Simulation summary

1. MgZnO2 in P3m1, P3m1 site ordering, fraction of unlike pairs = 33%: DFT (r2SCAN) (remark: doubtful: it includes the strain energy of another functional's geometry) energy relative to the P3m1 order with 17% unlike pairs -3.377 meV/atom
2. InAlP2 in P3m1, P3m1 site ordering, fraction of unlike pairs = 33%: GFN1-xTB (tight binding) energy relative to the P3m1 order with 17% unlike pairs -62.81 meV/atom